Simulation summary

According to DFT (r2SCAN), CaZnSi (#194) has a B0 of 60 GPa.
At the r2SCAN+rVV10 level, Rb3Hg4Bi2 (#12) shows a B0 of 20 GPa.
At the DFT (r2SCAN) level, ZnIn2SiAs4 (I-42m) shows a B0 of 65 GPa.
According to DFT (r2SCAN), Bi(SO4)F (C2/m) has a B0 of 68 GPa.
At the r2SCAN+rVV10 level, Zn3(AsO4)2·4H2O (#2) shows a B0 of 56 GPa.
At the DFT (r2SCAN) level, GaAlO3 (#155) shows a B0 of 246 GPa.
According to r2SCAN+U, Mg3MnO4 (#139) has a B0 of 163 GPa.
At the DFT (r2SCAN) level, ScIn7 (Fm-3m) shows a B0 of 52 GPa.